gold (Au) [Fm$\bar{3}$m] by LDA (VWN) -> DOS within ~0.2 eV of E$_{F}$ 0.285 states/eV per atom, average Fermi velocity 13.32 10⁵ m/s
iridium monosilicide (IrSi) [F$\bar{4}$3m] by DFT (PBEsol) -> DOS within ~0.2 eV of E$_{F}$ 0.376 states/eV per atom, average Fermi velocity 8.373 10⁵ m/s, relative total energy (Pnma phase taken as zero) 640.7 meV per atom